Q: What does vdW-DF-cx give for hexagonal MnPtAl [#194]?
A: The electronic density of states near the Fermi level (within about 0.2 eV) is 0.605 states/eV per atom, the near-EF spin polarization is -38.47 % and the maximum spin magnetic moment on a single atom is 3.348 Bohr magnetons.

Q: What does r2SCANh give for In3AlGa2As3Sb3 [P31m]?
A: The theoretical smallest valence-to-conduction band gap at the same k-point is 0.601 eV.

Task: estimate the vdW-DF3-opt1 result for monoclinic AsNS2F6 [#12] (at 4 GPa).
Answer: volume per atom 13 Å³ per atom

Task: estimate the r²SCAN result for tetragonal Sc2TeN [#123].
Answer: density 5.033 g cm⁻³, mean distance to the closest neighbouring atom 2.671 Å, unit-cell edge length a 3.782 Å, lattice parameter c 5.341 Å and mean bond length between the N site and its 6 nearest neighbours 2.673 Å

Q: What does HSE give for cubic TiRuAl2 [#216] ((111) biaxial strain, ε = +1.5%)?
A: The volume per atom is 14 Å³ per atom.

Task: estimate the MACE-MPA-0 (machine-learned potential) result for orthorhombic CaSnSb2O8 [#65].
Answer: compression modulus 144 GPa

Task: estimate the rVV10 result for monoclinic Sc2BiSbSe6 [#8] ([001], [010] shear strain component = +3%).
Answer: E(ε) − E(0) 2.161 meV/atom, shear stress σs 0.860 GPa and directionally averaged hole effective mass (harmonic mean) 0.536 m_e

Q: What does r2SCAN+D3(BJ) give for orthorhombic F [#64] (at 4 GPa)?
A: The volume per atom is 11 Å³ per atom.

Q: What does HSE give for monoclinic Ge8Cd2SeS5Te4 [#8]?
A: The theoretical band gap Eg is 1.0 eV.

Task: estimate the GGA-PBEsol result for tetragonal Rh2CoAl3 [#123].
Answer: electronic density of states near the Fermi level (within about 0.2 eV) 0.304 states/eV per atom, near-EF spin polarization 14.28 %, VRH shear modulus G 115.5 GPa, E_VRH 291.8 GPa, elastic stiffness constant C11 330.5 GPa and elastic stiffness constant C12 145.5 GPa

Q: What does GLLB-SC give for α-Si3N4 ([0001], [11-20] shear strain component = +5.4%) (remark: doubtful)?
A: The directionally averaged hole effective mass (harmonic mean) is 1.484 m_e.

Task: estimate the r²SCAN result for rhombohedral GaAl3BP5 [#160] (fixed GaAl3BAs5 cell).
Answer: mean distance to the closest neighbouring atom 2.328 Å and mean distance between the P site and its first-shell neighbors 2.391 Å

Task: estimate the GGA-PBEsol result for monoclinic HfZrTi2Si8 [#6] ((100) biaxial strain, ε = -1.6%).
Answer: volume per atom 15 Å³ per atom

Task: estimate the HSE result for trigonal Li2SnF6 [#150].
Answer: theoretical smallest valence-to-conduction band gap at the same k-point 8.017 eV

Task: estimate the DD-r2SCANH result for triclinic C14H10N4O4 [#2] (at 1 GPa).
Answer: theoretical band gap Eg 6.2 eV

Task: estimate the HSE result for cubic HfSiO4 [#216].
Answer: theoretical band gap Eg 6.3 eV
As measured, HfSiO4 (amorphous) has a band gap of 6.0 eV.